formula  system  method  remark  net GPC (Rh, 400 °C) [atoms/nm²]
Rh-on-Rh(211) thermal ALD with bis(ethylene)(cyclopentadienyl)rhodium dosed before HCOOH in each cycle  doses: 10 Pa for 2 s then 100 Pa for 10 s, with 5 s purges  a mean-field microkinetic model on r2SCAN+rVV10//rev-vdW-DF2 (worse than guessing on published processes)  this model missed its lab check; every site acts as a step edge in the model; the precursor already loosens a ligand as it lands; the model has no sink for the precursor's carbon, so any that stays limits growth; the slab's lower magnetic state isn't used; self-limited growth  1.8